DFT results

SnGeSi2O8 (C2)
functional: SevenNet-l3i5+D3(BJ) (machine-learned potential)
volume: 16.1 Å^3/atom

NbTaLiNaO$_6$ (R3, #146)
functional: PBEsol
reciprocal of the direction-averaged inverse hole effective mass: 2.608 mₑ
ΔH$_{mix}$ relative to Li$_2$TaNbO$_6$ (R3) and Na$_2$TaNbO$_6$ (R3): 17.36 meV/atom

Y$_2$LaH$_6$F$_3$ (R$\bar{3}$m, #166)
functional: r2SCAN
formation energy from the elements: -1.83 eV per atom

AlGaN$_2$ (R3m, #160), Cd at the Al position (Cd$_{Al}$), 1 out of 7
functional: PBE
total spin magnetic moment of the cell: 1 μ_B
max. atomic spin moment m$_s$: 0.126 μ_B

SiGe$_3$ (P$\bar{4}$m2, #115)
functional: PBE
theoretical bandgap: 0.17 eV

lanthanum orthoniobate (I4$_1$/a, #88), Sr at the La position (Sr$_{La}$), 1 out of 4
functional: PBEsol
total spin magnetic moment of the cell: 0.986 μ_B
max. atomic spin moment m$_s$: 0.075 μ_B

NbNaSe$_2$ (P6$_3$/mmc, #194), (11$\bar{2}$0) facet, 8.8 Å slab
functional: PBEsol
workfunction: 3.70 eV

PdHfSi (Pnma, #62), (010) facet, 7.7 Å slab
functional: SevenNet-l3i5 (machine-learned potential)
surface formation energy: 1.90 J/m^2

w-boron nitride (P6$_3$mc, #186), O at the N position (O$_{N}$), 1 out of 18
functional: MACE-MPA-0 (machine-learned potential)
ΔE$_{sub}$: -0.56 eV

zinc-blende aluminium nitride, (110) facet, 6.2 Å slab
functional: PBEsol
electron affinity (EA): 3.33 eV
experimental value: AlN (P63mc): electron affinity 1.9 eV

HfTiSi4 (Amm2), (010) surface, 5.4 Å film
functional: PW91
density of states within about 0.2 eV of the Fermi energy: 0.785 states/eV per atom

Mo$_4$S$_5$SeTe$_2$ (Cm, #8), nanosheet, 2L
functional: LDA
remark: doubtful
electron affinity (EA): 3.79 eV

Cd$_3$SSe$_2$ (P$\bar{3}$m1, #164), P at the S position (P$_{S}$), 1 out of 4
functional: LDA
remark: doubtful
density of states within about 0.4 eV of the Fermi energy: 0.277 states/eV per atom

CdCl2-type cobaltous chloride (R$\bar{3}$m, #166)
functional: r2SCAN
max. atomic spin moment m$_s$: 2.554 μ_B
experimental value: ordered moment 3.1 μB (rhombohedral, for Co, neutron diffraction)

Pb$_4$Te$_3$S (Pm$\bar{3}$m, #221)
functional: PBE
remark: doubtful: it includes the strain energy of another functional's geometry
ΔH$_{mix}$ relative to PbTe (Fm$\bar{3}$m) and PbS (Fm$\bar{3}$m): 56.55 meV/atom

Mg3Cd5Se2Te6 (Cm), As substituting for Te (site 6 of 6), 1 in 18
functional: LDA
ΔE$_{sub}$: 1.42 eV

ZnTlY$_3$As$_2$P$_2$ (Cmm2, #35)
functional: GLLB-SC
electron effective mass: 0.71 mₑ

Ba$_2$OS (P3m1, #156)
functional: PET-OMAD-S (machine-learned potential)
volume: 33.0 Å^3/atom

RuVO$_4$ (P2$_1$/c, #14)
functional: LDA
formation energy from the elements: -1.96 eV per atom

chalcopyrite silver selenogallate (I$\bar{4}$2d, #122), (110) facet, 6.3 Å slab
functional: vdW-DF2
remark: doubtful: it includes the strain energy of another functional's geometry
surface formation energy: 0.34 J/m^2

WIn$_6$O$_{12}$ (R$\bar{3}$, #148)
functional: PBE
formation energy from the elements: -1.68 eV per atom

CaSnO3 (Pnma), (001) surface, 8.4 Å film
functional: LDA
electron affinity (EA): 5.02 eV

Y$_3$LaN$_4$ (Pm$\bar{3}$m, #221)
functional: AM05
remark: doubtful: it includes the strain energy of another functional's geometry
formation energy from the elements: -1.56 eV per atom

Mo$_2$W$_2$S$_7$Te (P1, #1), As at the S position (As$_{S}$) (site 7 of 7), 1 out of 14
functional: optB88-vdW
remark: doubtful
theoretical largest E$_g$ near the Fermi energy: 0.728 eV